BLYP run on tetragonal FeTe [P4/nmm] (remark: it relaxed far from the starting structure) finished: ΔE_f = -0.11 eV atom⁻¹
BLYP run on cubic perovskite TiSrO3 finished: unit-cell edge length a = 3.972 angstrom [experimental value: a = 3.905 Å]